Simulation summary

We ran r2SCAN+U on U2O5 [Cmcm] and found that its formation energy from the elements is -3.40 eV per atom.
We ran PBEsol on GaLiNa2H6 [No. 225] and found that its formation energy from the elements is -0.13 eV per atom.